DFT results

Calculations on Sc replacing W in orthorhombic WP2 (1 in 12) with HSEsol yield an electronic density of states near the Fermi level (within about 0.4 eV) of 0.153 states/eV per atom.

Calculations on BaIr2 [P4_332] with r²SCAN-L yield an electronic density of states near the Fermi level (within about 0.4 eV) of 0.627 states/eV per atom.

Calculations on vanadium replacing Nb in NbRh [P4/mmm] (1 in 16) with N12 yield an electronic density of states near the Fermi level (within about 0.4 eV) of 0.892 states/eV per atom.

Calculations on Zr8C3N2 [C2/m] with HSE06 yield an electronic density of states near the Fermi level (within about 0.4 eV) of 0.322 states/eV per atom.

Calculations on a neutral vanadium monovacancy in V2W [I4/mmm] (27-atom cell) with PBEsol yield an electronic density of states near the Fermi level (within about 0.4 eV) of 1.215 states/eV per atom.

With PBEsol, we obtain for LaAu9Bi2 [C2/m] an electronic density of states near the Fermi level (within about 0.4 eV) of 0.426 states/eV per atom.

With HSE06+D3(BJ), we obtain for a neutral Nb vacancy (site 1 of 2) in TaNb2MoS8 [Pmm2] (24-atom cell) an electronic density of states near the Fermi level (within about 0.4 eV) of 0.341 states/eV per atom.

Calculations on Cl replacing B in Mo3B2 [P4/mbm] (1 in 12) with vdW-DF3-opt1 yield an electronic density of states near the Fermi level (within about 0.4 eV) of 0.584 states/eV per atom.

With LDA, we obtain for a neutral native Bi interstitial in ikunolite (Bi4S3) [R-3m] (28-atom cell) an electronic density of states near the Fermi level (within about 0.4 eV) of 0.216 states/eV per atom.

Calculations on Tl replacing Al in MgAlB4 [P6/mmm] (1 in 4) with LDA yield an electronic density of states near the Fermi level (within about 0.4 eV) of 0.145 states/eV per atom.

With r2SCAN, we obtain for Y2MnNi4P3 [P-4m2] an electronic density of states near the Fermi level (within about 0.4 eV) of 0.550 states/eV per atom, a degree of spin polarisation around EF of -0.38 % and a largest atomic spin magnetic moment of 3.607 Bohr magnetons.

Calculations on a neutral N monovacancy in Ta2MoN3 [P-62m] (36-atom cell) with HSE06 yield an electronic density of states near the Fermi level (within about 0.4 eV) of 0.315 states/eV per atom.

With optB86b-vdW, we obtain for Mn4AlGe [Pmc2_1] an electronic density of states near the Fermi level (within about 0.4 eV) of 1.023 states/eV per atom, a degree of spin polarisation around EF of -10.33 % and a largest atomic spin magnetic moment of 2.524 Bohr magnetons.

Calculations on Sn substituting for As in BaCu4As2 [R-3m] (1 in 8) with BEEF-vdW yield an electronic density of states near the Fermi level (within about 0.4 eV) of 0.293 states/eV per atom.

With HISS, we obtain for Hf replacing Ca in CaPd4Bi2 [P4_2/mnm] (1 in 4) an electronic density of states near the Fermi level (within about 0.4 eV) of 0.375 states/eV per atom.

With PBEsol, we obtain for La2OsFeSi4 [Pm] an electronic density of states near the Fermi level (within about 0.4 eV) of 0.615 states/eV per atom.

Calculations on Ag substituting for Cu (site 1 of 4) in Ni3Cu4 [R3m] (25% Ag) with r2SCAN yield an electronic density of states near the Fermi level (within about 0.4 eV) of 0.705 states/eV per atom, a degree of spin polarisation around EF of -53.96 %, a cell spin magnetic moment of 1.857 Bohr magnetons and a largest atomic spin magnetic moment of 0.804 Bohr magnetons.

Calculations on Ru replacing Hf in HfNi2Si2 [I4/mmm] (1 in 5) with HSE06 yield an electronic density of states near the Fermi level (within about 0.4 eV) of 0.352 states/eV per atom.

Calculations on La6Ni4N6Sb3P [Amm2] with HSE06 yield an electronic density of states near the Fermi level (within about 0.4 eV) of 0.220 states/eV per atom and an energy of mixing ΔE_mix (reference states: La3Ni2N3P2 and La3Ni2N3Sb2, both in space group I4/mmm) of 3.007 meV atom⁻¹.

With PBEsol, we obtain for Ba replacing La in LaScGa2 [P4/mmm] (1 in 8) an electronic density of states near the Fermi level (within about 0.4 eV) of 0.647 states/eV per atom.

Calculations on BaPtAl2 [Cmcm] with r²SCAN+SOC yield an electronic density of states near the Fermi level (within about 0.4 eV) of 0.498 states/eV per atom.

Calculations on Al replacing Si (next to 6 Ni and 2 Si) in Ni4GeSi3 [Cmc2_1] (8.33% Al) with LDA yield an electronic density of states near the Fermi level (within about 0.4 eV) of 0.279 states/eV per atom.

Calculations on neutral antisite Al on the Pt sublattice (site 2 of 3) in Y2Pt4Al3Ge [P-4m2] (30-atom cell) with PBEsol yield an electronic density of states near the Fermi level (within about 0.4 eV) of 0.451 states/eV per atom.

With WC, we obtain for RuPtNiAl3 [P4mm] an electronic density of states near the Fermi level (within about 0.4 eV) of 0.321 states/eV per atom.

Calculations on Se replacing S (next to 2 Nb and 1 W) in a sheet of NbWSnS6 (1 in 30) with r2SCAN yield an electronic density of states near the Fermi level (within about 0.4 eV) of 0.286 states/eV per atom.

Calculations on LiO2 [Pa-3] with rev-vdW-DF2 yield an electronic density of states near the Fermi level (within about 0.4 eV) of 1.214 states/eV per atom.

With BEEF-vdW, we obtain for Ca4MgAu [F-43m] an electronic density of states near the Fermi level (within about 0.4 eV) of 0.944 states/eV per atom.

Calculations on Ni6GaAl5 [Cmmm] with optPBE-vdW yield an electronic density of states near the Fermi level (within about 0.4 eV) of 0.443 states/eV per atom.

With HSE06, we obtain for GeSi3C3Sn [Pm] an electronic density of states near the Fermi level (within about 0.4 eV) of 0.037 states/eV per atom.

Calculations on Hf replacing Ti (14-fold site) in Ti3Ru [P4/mmm] (1 in 24) with r2SCAN yield an electronic density of states near the Fermi level (within about 0.4 eV) of 1.086 states/eV per atom.

Calculations on neutral antisite Te on the S sublattice (site 2 of 7) in W3VS7Te [P3m1] (36-atom cell) with MS0 yield an electronic density of states near the Fermi level (within about 0.4 eV) of 0.119 states/eV per atom, a degree of spin polarisation around EF of -51.72 %, a cell spin magnetic moment of 3 Bohr magnetons and a largest atomic spin magnetic moment of 0.923 Bohr magnetons.

With HISS, we obtain for a neutral S monovacancy in Y8GeAs4S3 [R-3m] (32-atom cell) an electronic density of states near the Fermi level (within about 0.4 eV) of 0.225 states/eV per atom.